Calculated properties

At the r²SCAN level, the recoil ejection of F from the surface of hydroxylated α-Al2O3(0001), with 15.3 bridging OH per nm², then modified (added HF: 0.7 per nm²) (fluorine at a depth of 3.22 Å from the slab's highest atom, attached through 2 F–Al bonds, recoiling perpendicularly outward, 0 K, 1.37 nm² cell) shows a pre-kick mean F-Al bond length to the surface of 1.84 Å, a q(F) of the kicked atom (Bader partitioning, before recoil) of -0.89 e and an average QTAIM charge of the Al atoms directly bonded to it before the impulse of 2.51 e.